First-principles data

compound & space group & case & method & atomic volume [Å³ per atom] \\
\hline
C$_{8}$H$_{6}$Se$_{2}$ & P2$_{1}$/c & under 4 GPa & r²SCAN+D3(BJ) & 10.0 \\